Computed values

At the DFT-r2SCAN level, Cr3SiTe4 (space group P6/mmm) (no spin) shows a density of 5.41 g/cm³, a cohesive energy of 2.70 eV/atom and a states at Fermi level of 1.40 per eV per atom. At the r²SCAN+rVV10 level, AlInNbTe5 (space group P-1) shows a density of 5.66 g/cm³, an energy above competing phases of 53 meV/atom, a cohesive energy of 3.66 eV/atom and a states at Fermi level of 0.24 per eV per atom. At the DFT-r2SCAN level, CaMoSrTe4 (space group P-1) shows a density of 5.36 g/cm³, an energy above competing phases of 73 meV/atom, a cohesive energy of 3.85 eV/atom and a states at Fermi level of 0.11 per eV per atom. At the DFT-r2SCAN level, InMgSi (space group P2_1/c) shows a density of 4.17 g/cm³, an energy above competing phases of 64 meV/atom, a cohesive energy of 2.97 eV/atom and a states at Fermi level of 0.28 per eV per atom.